rhombohedral In4GaP2Sb3 (space group R3m) (+2% isotropic strain within the (0001) plane) was studied in GGA-PBEsol, where its wavenumber of the lowest-lying optical phonon at the Brillouin zone centre (negative if imaginary) equals 27.29 cm-1.

CoZn5 (space group R32) was studied in GGA-PBEsol, where its wavenumber of the lowest-lying optical phonon at the Brillouin zone centre (negative if imaginary) equals 110.7 cm-1.

Zn4Se3Te (space group Cm) was studied in r²SCAN, where its wavenumber of the lowest-lying optical phonon at the Brillouin zone centre (negative if imaginary) equals 48.74 cm-1.

hexagonal Sn2PbSi (space group P-6m2) was studied in r²SCAN, where its wavenumber of the lowest-lying optical phonon at the Brillouin zone centre (negative if imaginary) equals 20.55 cm-1.

Within r²SCAN, InAl4P5 (space group R3m) is found to have a wavenumber of the lowest-lying optical phonon at the Brillouin zone centre (negative if imaginary) of 55.10 cm-1, an average κL at 300 K of 39.21 W/m-K, an in-plane (⊥ c) lattice thermal conductivity at 300 K of 51.29 W/m-K and an isotropic average of the lattice thermal conductivity tensor at 300 K in the absence of isotopic disorder of 39.27 W/m-K.

Within PET-OMat-S (machine-learned potential), tetragonal Co2RuSi2 (space group I4/mmm) (+2% (001) biaxial strain, out-of-plane dimension fixed) is found to have a wavenumber of the lowest-lying optical phonon at the Brillouin zone centre (negative if imaginary) of -73.54 cm-1.

K2NiF4-type Ca2SiO4 was studied in GGA-PBEsol, where its wavenumber of the lowest-lying optical phonon at the Brillouin zone centre (negative if imaginary) equals 193.2 cm-1.

monoclinic NbRh (space group P2/m) (P = 6 GPa) was studied in r²SCAN, where its wavenumber of the lowest-lying optical phonon at the Brillouin zone centre (negative if imaginary) equals 80.81 cm-1.

ErAu5 (space group F-43m) was studied in SevenNet-0 (machine-learned potential), where its wavenumber of the lowest-lying optical phonon at the Brillouin zone centre (negative if imaginary) equals -43.33 cm-1.

Within PET-OMat-S (machine-learned potential), hexagonal GaB2 (space group P6/mmm) is found to have a wavenumber of the lowest-lying optical phonon at the Brillouin zone centre (negative if imaginary) of 33.19 cm-1.

rhombohedral BaGa (space group R-3m) (uniaxial [11-20] strain of -3%) was studied in PET-OMat-S (machine-learned potential), where its wavenumber of the lowest-lying optical phonon at the Brillouin zone centre (negative if imaginary) equals 38.07 cm-1.

Within GGA-PBEsol, Pb3ZnS2Se2 (space group R3m) is found to have a wavenumber of the lowest-lying optical phonon at the Brillouin zone centre (negative if imaginary) of 24.44 cm-1.